## V3O7 (space group C2/c)
r2SCAN+U results
remark: the magnetic order is undecided
largest atomic moment: 0.71 μB
magnetisation: 0.10 T
lead of parallel spins over the best other order: 0.0 meV per magnetic atom